We ran r²SCAN+rVV10 on the reaction Si-O + HCl → Si-Cl + H-O of one molecule with one Si-O bond in Si32C16O48H32 supercell representing OSG (SiCOH) with one CH2 bridge per three oxygen bridges (single typical site: bond length 1.63 Å, Si under attack with 3 O and 1 C neighbors, departing O with 2 Si neighbors and a bond angle of 140°) (remark: the glass is a bond-switching model; the attacked bond doesn't fully break) and found that its transition-state ΔZPE with respect to the free molecule and the bare glass is 0.11 eV and its ZPE(products) − ZPE(free reactant molecule) − ZPE(empty glass) is 0.14 eV.
We ran r²SCAN-D4//ωB97X-D3(BJ) on the gas-phase dissociative ionization e⁻ + AcOtBu → tBu⁺ + OAc + 2 e⁻ (parent molecule: tert-butyl acetate) and found that its 0 K thermochemical threshold energy is 9.95 eV.
When the Σ21 (111) twist grain boundary in fcc Al is calculated with r2SCAN meta-GGA, the maximum interstitial hole radius (hole center to nearest nucleus) is 2.01 Å.
When V single atom on pristine 1H-phase MoSe2 monolayer, free-standing is calculated with rev-vdW-DF2 on r²SCAN+rVV10 geometries (remark: the same calculation in r2SCAN+rVV10 missed its lab check; the top is a crossing of two electronic states), the transition-state energy relative to the isolated atom, for passage through the sheet is -1.25 eV.
We ran r²SCAN+rVV10 on atomic oxygen on chlorine-terminated germanium (100) (2×1) with one chlorine per dimer atom (coverage of 0.78 nm⁻²) (remark: a bond of the surface opens) and found that its net atoms-in-molecules (Bader) charge on the adsorbate is -1.24 e, its E_vac(after adsorption) − E_vac(before adsorption) is 0.06 eV and its absolute Hirshfeld spin moment of the adsorbate is 0.00 Bohr magnetons.
When gaseous HfMe⁺ (singlet, cation of: methylhafnium) is calculated with ωB97X-D3(BJ), the Hirshfeld charge on Hf is 1.00 e and the methyl ligand charge (Hirshfeld) is 0.00 e.
When an O atom (bonded to 3 In and 1 Zn; to 4 In and 1 Zn without the defect; 3.42 Å from the defect) at an O vacancy (charge +2; the missing O was bonded to 4 In; nearest metals In at 1.8 Å, In at 2.2 Å, In at 2.2 Å, In at 2.8 Å and In at 3.6 Å) in a-InGaZnO (In:Ga:Zn = 5:1:6) is calculated with r2SCAN meta-GGA (remark: not checked against measurements; a learned potential made the glass; includes a lasting rearrangement of the glass; without the cell's charged background, about 0.2 eV higher per unit of positive charge; with the core hole its sign may differ), the initial-state O 1s core-level binding energy shift relative to the O average in the defect-free film is 0.13 eV and the O 1s binding energy shift in the initial-state approximation, relative to the same atom without the defect is 0.09 eV.
When TaCl5 adsorbed on W (110), bare (1.13 nm² supercell) is calculated with optB88-vdW//r²SCAN+rVV10 (remark: not checked against measurements), the molecular adsorption energy (negative if bound) is -3.92 eV.
When Ge–O bond cleavage in Ge(OH)3-OSiH3 (a cluster model of SiGe oxide) by HF in aqueous solution (associative attack at 1 molar etchant, with 3 more water molecules included explicitly) is calculated with r²SCAN-D4/SMD//B3LYP-D4 (remark: this method missed its lab check; in ωB97M-V/SMD it lies below a neighboring minimum, so is no barrier from that side), the relative Gibbs energy of TS2 (hydrogen transfer, 25 °C, separated reactants as zero) is 9.6 kJ mol⁻¹.
We ran DD-r²SCAN + one-dimensional multiphonon theory with HSE06 coupling on a Mo atom occupying a Zr lattice site in baddeleyite (ZrO2) (total spin moment of 0 μB in the +2 charge state and 1 μB in the +1 charge state) (remark: the host also self-traps holes; other routes probably dominate; depends on where the coupling is taken; such values missed their lab check badly, and real capture can be far faster) and found that its direct nonradiative multiphonon hole capture cross section at T = 300 K, initial charge state +1 is 1.4e-24 cm².
We ran PBE0-D3(BJ)//ωB97X-D3(BJ) on the gas-phase dissociative electron attachment e⁻ + AgCp → Ag⁻ + Cp (remark: not checked against measurements) and found that its 0 K thermochemical threshold energy is 0.31 eV.
We ran HSE06-D3//r²SCAN+rVV10 on HCl adsorbed on hydroxylated monoclinic HfO2(-111), with 2.3 terminal OH, 2.3 bridging OH and 2.3 H2O per nm² (coverage 0.76 per nm², reacted: split into Cl (on Hf) and H (on O), 1 Cl-H bond opened) (remark: not checked against measurements; other products may be lower) and found that its reactive adsorption energy E_ads vs. gas-phase adsorbate (more negative = stronger binding) is -1.78 eV.